PBE0-D3(BJ) predicts that gaseous Sb(NMe2)2 has a μ of 0.35 D, a highest occupied molecular orbital (HOMO) energy of -4.67 eV, a calculated ε_LUMO − ε_HOMO of 2.66 eV, an E_ZPVE of 427.1 kJ mol⁻¹, a S°(298 K) of 435 J/(mol K) and a wavenumber of the strongest IR-active mode in the harmonic approximation of 2965 cm^-1.
r²SCAN+rVV10 predicts that SrTiO3 in the perovskite structure with 1 La and 1 Al substituting for Sr and Ti, respectively, per 4 f.u. (lowest-energy configuration found, (110) film under 0% biaxial strain, space group P1) (remark: not checked against measurements; for one orientation of the dopants; its symmetry isn't settled) has an average Al–ligand bond length of 1.916 Å, a min. Al bond length of 1.912 Å, an effective coordination number of Al of 6, a maximum Al displacement from the ideal position of 0.00 Å and a maximum O displacement from the ideal position of 0.31 Å.
PBEsol on r²SCAN+rVV10 geometries predicts that a freestanding (100)-oriented ZrO2 thin film 6 cation layers thick, cut from the ferroelectric orthorhombic Pca2_1 phase (polar axis c, 1×2 cell, bare, doped with 2 N for O and 1 O vacancy per 51 Å² cell, dopants in the outermost cation layer) (remark: the same calculation in r2SCAN+rVV10 missed its lab check; the doped film is only metastable; the doped film is only metastable with the dopants in the middle) has a segregation energy relative to the middle of the film (negative if favorable) of -0.306 eV per N.
r²SCAN molecular dynamics gives one impact of a neutral 15 eV He atom on bare W(100) (incident along the normal, on a line that passes 0.46 Å from W at the top and 1.80 Å from W 1.5 Å below the top, slab at 0 K, depths below the host's highest atom, negative above it) (remark: one trajectory, not a mean) a projectile–nearest-atom separation at 14.8 fs of 1.89 Å, a projectile–nearest-atom separation at 17.3 fs of 2.50 Å, a projectile–nearest-atom separation at 19.9 fs of 2.78 Å, a projectile–nearest-atom separation at 22.4 fs of 3.16 Å, a projectile–nearest-atom separation at 27.4 fs of 3.57 Å and a projectile–nearest-atom separation at 29.8 fs of 3.92 Å.
HSE06-D3(BJ)//r²SCAN+rVV10 gives the etch step (*Ge)2(*GeH)SiH + H2O(g) → (*Ge)(*GeH)SiH(OH) + *GeH (H2O breaking the Si-Ge back bond) on Si0.5Ge0.5(100)-(2×1), with one H on each dimer atom (at the Si that starts bonded to H at 1.49, Ge at 2.38, Ge at 2.39 and Ge at 2.45 Å, whose 2.39 Å bond breaks, 1.22 nm² cell) (remark: its k-points omit Γ, so the gap may be too wide; one random arrangement of the alloy) a calculated initial thin-slab band gap including surface states of 2.07 eV, a vacuum-referenced highest occupied eigenvalue of the slab prior to the step of -5.27 eV, a vacuum-referenced lowest unoccupied eigenvalue of the slab prior to the step of -3.20 eV, a calculated band gap of the thin slab at the transition state, including surface states of 1.84 eV and a calculated bandgap of the thin slab with surface states in the adsorbed-product configuration of 2.15 eV.
r²SCAN+rVV10 predicts that a P-on-Se substitution in cristobalite-like germanium diselenide (I-42d, tetragonal) has a P–Ge nearest-neighbour bond length for charge +1 of 2.29 Å, an off-center displacement of P (charge state +1) of 0.91 Å, a P–Ge nearest-neighbour bond length for charge 0 of 2.32 Å, an off-center displacement of P (charge state 0) of 0.22 Å, a P–Ge nearest-neighbour bond length for charge -1 of 2.25 Å and an off-center displacement of P (charge state -1) of 0.08 Å.
r²SCAN+rVV10 predicts that Fe grown pseudomorphically on fcc Co(100) (film thickness of 3 monolayers) has an E_vac − EF of 4.90 eV, a minimum first-layer–substrate Co distance of 2.56 Å, a Bader partial charge per atom in the first layer of 0.10 e, a layer-resolved Hirshfeld spin moment per atom of the top layer, absolute value of 2.93 Bohr magnetons and a top-layer εd relative to EF of -1.11 eV.
r2SCAN predicts that an O atom (bonded to 4 In; 3.50 Å from the defect) at an O vacancy (charge 0; the missing O was bonded to 4 In; nearest metals In at 1.8 Å, In at 2.2 Å, In at 2.3 Å, In at 2.5 Å and In at 3.7 Å) in amorphous In-Ga-Zn oxide (In:Ga:Zn = 5:1:3) (remark: such values missed their lab check; a learned potential made the glass) has a nuclear quadrupole coupling constant C_Q of ¹⁷O of -0.36 MHz and a η (EFG) of 0.74.
LDA on r²SCAN+rVV10 geometries gives a 180° wall with an (100) wall plane in the polar o-phase (Pca2_1) of HfO2 (with the tetragonal pattern kept and the polar layers in register) (remark: not checked against measurements) a γDW of 266.5 mJ/m² and a domain-wall migration barrier for a one-step move of the whole wall, oxygen crossing the cation plane of 918.3 mJ/m².
HSE06 (partly with r²SCAN force constants) + T-matrix and Boltzmann transport gives N on Si's site in diamond cubic Si (Fd-3m) (charge +1, no free-carrier scattering, 1e20 defects/cm³) (remark: the same calculation in r2SCAN missed its lab check on dopants that give free carriers) a mean defect-induced phonon scattering rate at 1 THz of 0.016 ns⁻¹, a mean defect-induced phonon scattering rate at 1.5 THz of 0.091 ns⁻¹, a mean defect-induced phonon scattering rate at 2 THz of 0.34 ns⁻¹, a mean defect-induced phonon scattering rate at 3 THz of 3.6 ns⁻¹, a mean defect-induced phonon scattering rate at 4 THz of 32 ns⁻¹ and a mean defect-induced phonon scattering rate at 6 THz of 83 ns⁻¹.
r2SCAN predicts that Pt (platinum) (Fm-3m, cubic) (pure shear stress on the (001) plane in the [110] direction) (remark: a lower, probably false magnetic state was set aside; past the first instability in r2SCAN) has a stiffness of the softest long-wavelength acoustic mode at a shear strain of 7% of -12.6 GPa, a stiffness of the softest long-wavelength acoustic mode at a shear strain of 10.5% of -19.3 GPa and a stiffness of the softest long-wavelength acoustic mode at a shear strain of 12.2% of -21.6 GPa.
transition-state theory with Eckart tunneling on PW6B95-D3(BJ)//ωB97X-D3(BJ) (ωB97X-V for some structures) gives the gas-phase reaction MoOF4 + C6H5OH → Mo(OC6H5)(OH)F4 (second reactant: a molecular model of a phenolic hydroxyl; surface modeled: an oxidised carbon mask, or a resist) (remark: not checked against measurements) a log10 k at 100 °C (high-pressure limit, k in cm³ molecule⁻¹ s⁻¹) of -27.4, a log10 k at 200 °C (high-pressure limit, k in cm³ molecule⁻¹ s⁻¹) of -24.9, a log10 k at 300 °C (high-pressure limit, k in cm³ molecule⁻¹ s⁻¹) of -23.2 and a log10 k at 400 °C (high-pressure limit, k in cm³ molecule⁻¹ s⁻¹) of -22.0.